DFT results

compound & system & method & In-N Wiberg bond order (bond to the leaving group) & IAO partial charge of the central In [e] & charge of the departing N atom in the intrinsic atomic orbital basis [e] \\
\hline
transition structure of the aqueous acid hydrolysis (H3O⁺) of In-N in the InCl2(H2O)-NHIn(OH)2(H2O) model cluster of InN & 3 further explicit waters, etchant at 1 mol/L, hydrolysis; at this point: In-N breaks and H transfer & ωB97M-V/SMD//B3LYP-D4 & 0.12 & 1.33 & -1.02 \\